GGA-PBE run on KNaSeO3 (P6_3, No. 173) finished: heat of formation = -1.44 eV per atom
r2SCAN meta-GGA run on AgRuF6 (R-3, No. 148) finished: heat of formation = -1.83 eV per atom
r2SCAN meta-GGA run on ScIr3B2 (P6/mmm, No. 191) finished: heat of formation = -0.69 eV per atom
r2SCAN meta-GGA run on VReTcP (I-4) finished: heat of formation = -0.50 eV per atom
r²SCAN+U run on Sr2InWO6 (P2_1/c, No. 14) finished: heat of formation = -2.64 eV per atom
GGA-PBE run on Cs2KAs (P6_3/mmc, No. 194) finished: heat of formation = -0.30 eV per atom
r²SCAN+U run on Tl2TaWO6 (Imma, No. 74) finished: heat of formation = -2.18 eV per atom
r2SCAN meta-GGA run on Ta2TcRh (Fm-3m, No. 225) finished: heat of formation = -0.40 eV per atom
r2SCAN meta-GGA run on BaP6Te (P21/m) finished: heat of formation = -0.38 eV per atom
r2SCAN meta-GGA run on Rb2K4O3 (Immm) finished: heat of formation = -1.12 eV per atom
r2SCAN meta-GGA run on Ta3Be2SiC (Fd-3m, No. 227), no spin finished: heat of formation = -0.43 eV per atom
r2SCAN meta-GGA run on Mn2RuPd4Pt5 (Cmmm, No. 65) finished: heat of formation = -0.28 eV per atom
GGA-PBE run on LiLuPtSn (F-43m, No. 216) finished: heat of formation = -0.89 eV per atom
r²SCAN+rVV10 run on Cs3NiO4 (Imm2) finished: heat of formation = -1.20 eV per atom
GGA-PBE run on Mg2Zr5O12 (P-1) finished: heat of formation = -3.23 eV per atom
r2SCAN meta-GGA run on LaMnSnO (P4/nmm, No. 129) finished: heat of formation = -1.73 eV per atom